Simulation summary

compound, space group, functional, magnetic moment [μB/atom]
Mn3 Te4, "R-3m, rhombohedral", r²SCAN+rVV10, 1.9
Ba1 Mn2 Sb2, "Fmmm, orthorhombic", HSE06, 1.9